Computed values

Sb2SiO5 (Cmc21) / DFT-PBEsol / calculated smallest valence-to-conduction band gap at the same k-point 2.598 eV
Pd2GeSi (Pmn2_1), +0.75% biaxial strain in the (001) plane / DFT (LDA) / atomic volume 15.1 Å3/atom
anti-CdCl2-type Cs2O, at 6 GPa / RPBE / calculated bandgap 2.30 eV; vs experiment: Cs2O (R-3m) at ambient pressure: band gap 2.0 eV
SbFeO3 (R3m), +1.5% uniaxial strain along [0001], other dimensions held / SevenNet-l3i5 (machine-learned potential) / E_strain 0.974 meV/atom / axial stress under uniaxial loading (tensile positive) 1.506 GPa
SnGeHf2O8 (Cmm2) / SevenNet-0+D3(BJ) (machine-learned potential) / isotropic shear modulus μ (Hill approximation) 94.20 GPa / Young's modulus E in the Hill approximation 244.1 GPa / Poisson's ratio (Hill) 0.296 / polycrystalline P-wave velocity 6.389 km/s / speed of sound (shear waves, polycrystal) 3.441 km/s / Debye temperature ΘD from the average sound velocity 502.9 K
WHf2TaO8 (Cmm2) / DFT-PBEsol / atomic volume 12.0 Å3/atom
MoWS3Se (P3m1), -1.2% biaxial strain in the (0001) plane / LAK / me* 0.54 m_0
V3Co4NiSi4 (Pm), -2.4% biaxial strain in the (001) plane, other dimensions held / DFT-PBE / calculated bandgap 0.00 eV